DFT results

## Sn3Ge5Se2Te6 in Cm, monoclinic, Sb_Te (site 1 of 6), 1 of 18 replaced
hybrid DFT (HSE06) results
calculated largest energy gap near the Fermi level: 0.244 eV
calculated gap between the highest occupied and lowest unoccupied levels: 0.000 eV

## MgAg2SiS4 in I-42m, tetragonal, (100) slab, 13.7 Å thick film
r2SCAN+D3(BJ) results
electron affinity (EA): 4.87 eV

## Sn4As3S in Cmmm, orthorhombic, neutral V_As (site 1 of 2), relative to the pure elements, supercell of 32 atoms
DFT (r2SCAN) results
remark: doubtful
energy of formation: 0.70 eV

## BaRuRhP2 in I-4m2
DFT-PBEsol results
atomic volume: 19.3 A^3/atom

## Hg2STe in I-42d, tetragonal, Br_S, 1 of 8 replaced
hybrid DFT (HSE06) results
calculated gap between the highest occupied and lowest unoccupied levels: 0.000 eV

## Mg3YPd4 in P4/mmm, Zr substituting for Y, 1 in 4
DFT-PBEsol results
density of states N(E) averaged over approximately E_F ± 0.4 eV: 0.410 states/eV per atom

## Pb2Sn2S3Te in P-1, triclinic, (100) slab, 20.7 Å thick film
DFT (r2SCAN) results
remark: doubtful: the cells may differ in a second way, such as a distortion that only some of them made, so their differences needn't come from the stated change
nearest-neighbor distance averaged over all atoms: 2.794 Å

## AgCuAl in I4mm
DFT-PBEsol results
density of states N(E) averaged over approximately E_F ± 0.2 eV: 0.225 states/eV per atom
average band velocity magnitude at E_F: 10.98 10⁵ m/s